First-principles data

## aqueous cleavage of the Si-N bond of Si(OH)2-NH in the ring Si(OH)2NH(SiH2NH)3 (a cluster model of silicon nitride) by F⁻, 3 further explicit waters, etchant at 1 mol/L, associative path
ωB97M-V/SMD//B3LYP-D4 results
remark: this method missed its lab check
electronic energy of the third transition state (Si–N bond breaking with hydrogen transfer) with respect to the isolated reactants: 2.8 kJ/mol
electronic energy of the exit-channel complex relative to the separated-reactant asymptote: -66.8 kJ/mol

## aqueous cleavage of the Ga-N bond of Ga(OH)2(H2O)-NHGa(OH)2(H2O) (a cluster model of GaN) by oxalic acid, 3 further explicit waters, etchant at 1 mol/L, a path on which the metal first binds the new group
ωB97M-V/SMD//B3LYP-D4 results
remark: this method missed its lab check; no saddle was found, so a constrained structure stands in for it; includes the metal's uptake of water; the metal may hold too few waters; forms with a further bridge, which can be much lower, were left out
electronic energy of TS3 (Ga-N bond cleavage) relative to the separated reactants: -75.1 kJ/mol

## the aqueous cleavage of the Si-O bond of Si(OH)3-OH by H2O2 (keeping its O-O bond), 3 further explicit waters, etchant at 1 mol/L, associative path
ωB97M-V/SMD//B3LYP-D4 results
remark: this method missed its lab check
electronic energy of TS3 (Si-O bond cleavage) relative to the separated reactants: 4.1 kJ/mol
electronic energy of the exit-channel complex relative to the separated-reactant asymptote: -23.9 kJ/mol

## hydrolytic cleavage of the silicon–oxygen bond of the SiO2 model compound Si(OSiH3)2F-OSiH3 facilitated by aqueous NH3, 3 further explicit waters, etchant at 1 mol/L, associative path
ωB97M-V/SMD//B3LYP-D4 results
remark: this method missed its lab check
electronic energy of the third transition state (Si–O bond breaking with hydrogen transfer) with respect to the isolated reactants: -16.8 kJ/mol
electronic energy of the exit-channel complex relative to the separated-reactant asymptote: -57.5 kJ/mol

## HF2⁻-mediated Si–N bond breaking in the Si(NHSiH3)(NH2)2-NHSiH3 cluster model of silicon nitride in water, 3 further explicit waters, etchant at 1 mol/L, associative path
ωB97M-V/SMD//B3LYP-D4 results
remark: this method missed its lab check
third-step (H transfer) transition-state electronic energy relative to the reactants at infinite separation: -29.5 kJ/mol
relative electronic energy of intermediate 4 (adduct, separated reactants = 0): -70.8 kJ/mol
electronic energy ΔE of intermediate 5 (adduct) with respect to the free reactants: -72.1 kJ/mol
E_elec rel. to isolated reactants (TS4, Si-N breaking): -56.3 kJ/mol
electronic energy of the exit-channel complex relative to the separated-reactant asymptote: -115.3 kJ/mol

## the aqueous cleavage of the Si-N bond of Si(NH2)2F-NH2 (a cluster model of silicon nitride) by F⁻, 3 further explicit waters, etchant at 1 mol/L, associative path
ωB97M-V/SMD//B3LYP-D4 results
remark: this method missed its lab check
TS3 electronic energy referenced to the free reactants (Si-F bond-forming step): -16.0 kJ/mol
relative electronic energy of intermediate 4 (adduct, separated reactants = 0): -56.6 kJ/mol
E_elec rel. to isolated reactants (TS4, Si-N breaking): -37.4 kJ/mol
electronic energy of the exit-channel complex relative to the separated-reactant asymptote: -104.9 kJ/mol

## HF attack on an InCl2(H2O)-SbH2 cluster representing InSb with In–Sb bond rupture in aqueous medium, 3 further explicit waters, etchant at 1 mol/L, a path on which the metal first binds the new group
ωB97M-V/SMD//B3LYP-D4 results
remark: this method missed its lab check; the vibrations don't confirm a saddle; includes the metal's uptake of water; the metal may hold too few waters
electronic energy of TS3 (In-Sb bond cleavage) relative to the separated reactants: -3.0 kJ/mol

## HF-mediated Si–N bond breaking with H3O⁺ participation in the Si(NH2)(OH)2-NHSiH3 cluster model of SiN_x in aqueous media, 3 further explicit waters, etchant at 1 mol/L, its parts already together, associative path
ωB97M-V/SMD//B3LYP-D4 results
remark: this method missed its lab check; no saddle was found, so a constrained structure stands in for it
electronic energy of TS3 (Si-N bond cleavage) relative to the separated reactants: -118.1 kJ/mol

## the aqueous cleavage of the Sc-N bond of Sc(OH)2(H2O)-NHSc(OH)2(H2O) (a cluster model of ScN) by H3PO4, 3 further explicit waters, etchant at 1 mol/L, a path on which the metal first binds the new group
ωB97M-V/SMD//B3LYP-D4 results
remark: this method missed its lab check; no saddle was found, so a constrained structure stands in for it; includes the metal's uptake of water; the metal may hold too few waters; forms with a further bridge, which can be much lower, were left out
electronic energy of TS3 (Sc-N bond cleavage) relative to the separated reactants: -173.3 kJ/mol

## HCl attack on a WO2(OH)-OWO2OH cluster representing WO3 with W–O bond rupture in aqueous medium, 3 further explicit waters, etchant at 1 mol/L, its parts already together, a path on which the metal first binds the new group
ωB97M-V/SMD//B3LYP-D4 results
remark: this method missed its lab check; no saddle was found, so a constrained structure stands in for it; includes the metal's uptake of water; the metal may hold too few waters; forms with a further bridge, which can be much lower, were left out
electronic energy of TS3 (W-O bond cleavage) relative to the separated reactants: -64.7 kJ/mol

## wet-etch step in which aqueous HF2⁻ breaks the Ga-As bond of the GaAs cluster model Ga(OH)2(H2O)-AsH2, 3 further explicit waters, etchant at 1 mol/L, a path on which the metal first binds the new group
ωB97M-V/SMD//B3LYP-D4 results
remark: this method missed its lab check; the vibrations don't confirm a saddle; includes the metal's uptake of water; the metal may hold too few waters
electronic energy of TS3 (Ga-As bond cleavage) relative to the separated reactants: -54.7 kJ/mol

## cleavage of the Si-O bond in SiH2(SiH3)-OH (Si cluster model) by aqueous HF, 3 further explicit waters, etchant at 1 mol/L, associative path
ωB97M-V/SMD//B3LYP-D4 results
remark: this method missed its lab check; no saddle was found, so a constrained structure stands in for it
electronic energy of TS3 (Si-O bond cleavage) relative to the separated reactants: -31.9 kJ/mol